formula & symmetry & system & theory & remark & result \\
\hline
amorphous Ta2O5 with 4.7 OH per nm² & - & tetrakis(dimethylamido)molybdenum adsorbed, 1.27 nm² cell & optB88-vdW//r²SCAN+rVV10 & not checked against measurements; one patch of a glass that a learned potential made; the slab has a lower form & molecular adsorption energy (negative if bound) -1.78 eV \\
the reaction MoCp(NH)* + H* → Mo(NH)* + CpH* on Mo/N-terminated β-Mo2N(001) & - & - & harmonic transition-state theory on optB88-vdW//rev-vdW-DF2 & the same calculation in rev-vdW-DF2 missed its lab check on barriers; the saddle is only one stage's, and another may be higher; the barrier may be too low, as DFT didn't follow the whole path; DFT didn't follow the whole path; the saddle is mainly another motion than the bond's breaking & log10 of the forward rate constant in s⁻¹ (200 °C, per site at unit coverages) -12.7; log10 of the forward rate constant in s⁻¹ (300 °C, per site at unit coverages) -8.2; log10 of the forward rate constant in s⁻¹ (400 °C, per site at unit coverages) -5.0 \\
monoclinic gallium sesquioxide & - & Sb$_{\mathrm{Ga}}$ center, direction-averaged, octahedral Ga position, defect charge +2, carrier scattering of phonons omitted & r²SCAN + T-matrix and Boltzmann transport & this method missed its lab check on dopants that give free carriers; the defect's scattering is probably a little low & threshold defect concentration (lowering the lattice thermal conductivity at 300 K by 10%) 1.1e+20 cm⁻³ \\
Si on Hf's site in a stack of monoclinic HfO2(010) between TiN(001) electrodes with 3.7 more O per nm² & - & 3.6 Å from the electrode's outer plane at interface 1, in the monoclinic HfO2, at a site bonded to 6 O, 9.4×10¹³ per cm² & HSE06 & one site in one model; includes a wider rearrangement of the stack; a hybrid's energy for a metal is a doubtful reference; not checked against measurements & formation energy at the electrode's Fermi level (against Si and hcp Hf) 2.76 eV \\
α-cristobalite SiO$_2$ cut along the (101) plane and hydroxylated to 4.9 Q³ Si–OH groups per nm² & - & etch step (*O)3SiCl + HCl(g) → (*O)2SiCl2 + *OH (HCl breaking the Si-O back bond), 1.63 nm² supercell & r²SCAN+rVV10 & - & length of the new Si-Cl bond in the product 2.04 Å; length of the new O-H bond in the product 0.96 Å \\
Al(CH$_3$)$_3$Cl* + TaCl$_4$* → Al(CH$_3$)$_2$Cl* + Ta(CH$_3$)Cl$_4$* step on the (110) surface of Al$_3$Ta with Al termination & - & - & harmonic transition-state theory on r²SCAN+rVV10//rev-vdW-DF2 & the same calculation in rev-vdW-DF2 missed its lab check on barriers; the program warned about an electronic state & log10 of the forward rate constant in s⁻¹ (200 °C, per site at unit coverages) -1.6; log10 of the forward rate constant in s⁻¹ (300 °C, per site at unit coverages) 0.8; log10 of the forward rate constant in s⁻¹ (400 °C, per site at unit coverages) 2.4 \\
orthorhombic ScNiGa$_2$ & #63 & r²SCAN meta-GGA geometry, axes labelled b, c, a from longest to shortest & HSE06 + Boltzmann transport with a constant mean free path & not checked against measurements & transverse orbital magnetoresistance Δρ/ρ (averaged over three axes, with field times mean free path at 100 T nm) 1.2 %; transverse orbital magnetoresistance Δρ/ρ (averaged over three axes, with field times mean free path at 1000 T nm) 27 %; longitudinal orbital magnetoresistance Δρ/ρ (averaged over three axes, with field times mean free path at 100 T nm) 0.38 %; longitudinal orbital magnetoresistance Δρ/ρ (averaged over three axes, with field times mean free path at 1000 T nm) 9.0 % \\
Si-substituted Pd(111) (one host atom replaced in the top layer) & - & - & RPBE on rescaled rev-vdW-DF2 geometries & the same calculation in rev-vdW-DF2 missed its lab check on pure metals & substitution energy (Si taken from solid Si, Pd returned to solid Pd) -2.01 eV; segregation energy (from the like site 4.5 Å deep, negative if this site is favored) -0.18 eV \\
gas-phase reaction WO2Br2 + NH3 → WO2Br(NH2) + HBr & - & - & transition-state theory on CCSD(T)//PBE0-D3(BJ) & not checked against measurements; the barrier from the reactants' complex may be much higher & log10 of the rate per molecule in s⁻¹ under 100 Pa of the co-reactant (200 °C) -5.2; log10 of the rate per molecule in s⁻¹ under 100 Pa of the co-reactant (300 °C) -3.8; log10 of the rate per molecule in s⁻¹ under 100 Pa of the co-reactant (400 °C) -2.8 \\
bare Ir(111) surface & - & surface Ir atom (bonded to 9 Ir, and to Ti of the adsorbate; 0.1 Å above the adsorbate-free surface's top heavy atom) beside intact adsorbed TiCl4, θ = 0.98 nm⁻² & PBEsol ΔSCF on r²SCAN+rVV10 geometries & its lab check passed, but had no case like this & core-level Ir 4f7/2 binding energy (from the Fermi level, calibrated to one measured line) 60.47 eV; core-level Ir 4f7/2 binding-energy shift (relative to the substrate's own line) -0.34 eV \\
Sr-site-substituted SrHfO$_3$ in the perovskite structure (1 Mg per 8 f.u.) & - & stress-free, space group Pm, pseudocubic axes a ≤ b ≤ c & PBEsol & the same calculation in PBEsol on the r2SCAN+rVV10 structure missed its lab check & optical permittivity along a 4.42; optical permittivity along b 4.38; optical permittivity along c 4.37 \\
cubic strontium titanium trioxide & - & B$_{\mathrm{O}}$ center & HSE06 & - & highest stable charge 5 e; lowest stable charge 0.00 e \\
SiO(ads) on NbSi$_2$(10$\bar{1}$2) with Si termination & - & - & RPBE//rev-vdW-DF2 & the same calculation in rev-vdW-DF2 missed its lab check on binding energies & harmonic free energy of adsorption at 10 Pa (200 °C) -0.88 eV; harmonic free energy of adsorption at 10 Pa (300 °C) -0.63 eV; harmonic free energy of adsorption at 10 Pa (400 °C) -0.39 eV \\
reaction Hhfac* → hfac* + H* on Al-terminated θ-CuAl2(001) & - & Hhfac: hexafluoroacetylacetone (enol), hfac: hexafluoroacetylacetonate & r²SCAN+rVV10//rev-vdW-DF2 & the same calculation in rev-vdW-DF2 missed its lab check & activation barrier from the adsorbed reactant 0.69 eV; energy of the transition state relative to the gas-phase reactant -2.57 eV \\
Si$_{28}$B$_6$P$_4$O$_{75}$ model of BPSG with three B and two P for every 14 Si & - & one NH3 molecule & transition-state theory on PBE0-D3(BJ) on r²SCAN+rVV10 geometries & not checked against measurements; the glass is a bond-switching model; may hold only below about 10^-1 Pa; uncertain by an order of magnitude or more; a real film may be far more permeable; in some cells a lower path may be missing, or the barrier is only a lower bound for its path & log10 of the permeability in mol/(m s Pa) (dilute gas, 25 °C, median over 5 cells) -24.5 \\
zinc-blende boron monophosphide & - & Ta$_{\mathrm{B}}$ center, charge q = 0, 2S = 2 & HSE06 & from a small supercell, whose images affect the defect strongly & on-site force constant of Ta (in any direction) 25.9 eV/Å² \\